DFT results

GeSb$_{2}$Se$_{2}$Te$_{2}$, 2D slab, uniaxial strain ε$_{yy}$ = +1%, y in-plane and ⊥ shortest lattice vector by HSE06@PBE (remark: doubtful) -> ionization potential 4.72 eV
GaInS$_{2}$, 2D slab by LDA (remark: doubtful) -> ionization potential 6.35 eV
Mg$_{2}$SSe$_{6}$Si, 2D slab, in-plane ε$_{xx}$ = ε$_{yy}$ = -0.75% by PBE (remark: doubtful: the cells may differ in a second way, such as a distortion that only some of them made, so their differences needn't come from the stated change) -> ionization potential 5.91 eV
GaN, sheet by SCAN -> ionization potential 5.57 eV
Bi2Sb2STe5, sheet by r2SCAN+D3(BJ) (remark: doubtful) -> ionization potential 5.59 eV
Mo$_{3}$SSe$_{7}$W, 2D slab by PBE (remark: doubtful) -> ionization potential 5.40 eV
BrGe$_{2}$P, 2D slab, uniaxial Δa/a$_{0}$ = -2.4%, with a the shortest lattice vector by LDA -> ionization potential 5.74 eV
PtSe$_{4}$Ti, 2D slab by PBE -> ionization potential 5.15 eV
HfSSe, 2D slab by r²SCAN (remark: doubtful) -> ionization potential 5.96 eV
BiSbTe$_{3}$, 2D slab, uniaxial strain ε$_{yy}$ = -1.5%, y in-plane and ⊥ shortest lattice vector by HSE06@PBE -> ionization potential 5.20 eV
Br$_{6}$SiZn, 2D slab by PBE -> ionization potential 6.84 eV
WTe2, sheet by MS2 -> ionization potential 4.84 eV
Sb2Te3, sheet, +4% uniaxial strain in its plane, at right angles to a shortest lattice vector, other dimensions held by LDA -> ionization potential 5.05 eV
MoS$_{2}$, 2D slab, uniaxial Δa/a$_{0}$ = +2%, with a the shortest lattice vector by PBE -> ionization potential 5.88 eV
O$_{2}$Pt, 2D slab by rSCAN -> ionization potential 7.39 eV
BiS$_{3}$Sb, 2D slab, in-plane ε$_{xx}$ = ε$_{yy}$ = +0.8% by r²SCAN (remark: doubtful) -> ionization potential 6.43 eV
Re3Te2Se2Br, sheet, +0.5% biaxial strain in its plane by revTPSS -> ionization potential 6.00 eV
In4AlGaS6, sheet, on the lattice of In4AlGaSe6 by PBEsol (remark: doubtful) -> ionization potential 6.17 eV
S$_{4}$SnTi, 2D slab, in-plane ε$_{xx}$ = ε$_{yy}$ = +2.4% by r²SCAN -> ionization potential 6.91 eV
HfNI, sheet, +2% biaxial strain in its plane by optB88-vdW -> ionization potential 5.54 eV
Bi$_{2}$GeTe$_{4}$, 2D slab, uniaxial strain of +2% parallel to the shortest primitive vector, no Poisson relaxation by r²SCAN (remark: doubtful) -> ionization potential 4.79 eV
MoO$_{10}$V$_{2}$W, 2D slab, in-plane ε$_{xx}$ = ε$_{yy}$ = +1% by rev-vdW-DF2 -> ionization potential 5.75 eV
Al$_{2}$SSe, 2D slab by HSE06 -> ionization potential 6.65 eV
HfS$_{4}$Sn, 2D slab, with the lattice vectors of HfSnSe$_{4}$ by HSE06 -> ionization potential 7.38 eV